Calculated properties

| compound | space group | system | lab value | method | remark | electron affinity [eV] |
|---|---|---|---|---|---|---|
| γ-In2S3 | P-3m1 | sheet, 3 layers | - | vdW-DF-cx | - | 6.1 |
| SnGe | F-43m | (110) surface, 11.0 Å film, hydrogen-capped | - | r2SCAN | - | 4.0 |
| (10-10)-oriented wurtzite BeO surface | - | slab thickness = 7.0 Å | BeO (P63mc): electron affinity 1.5 eV | PBEsol | - | 1.4 |
| 3R-MoS2 | R3m | freestanding sheet, 2L | MoS2 (P63/mmc): electron affinity 4 eV | PBEsol | doubtful | 4.4 |